Computed values

The reaction C4H7O* + H2 → butanal + H* at a full inhibitor layer of butanal (bound by butanal → C4H7O* + ½ H2; 5.4 per nm²) on Pt (111), bare (1.67 nm² cell) was studied in r2SCAN+rVV10 (remark: an unconfirmed saddle), where its transition-state Bader charge of the reacting Pt atom equals 0.03 e and its transition-state Bader charge of the reacting C atom equals 0.97 e.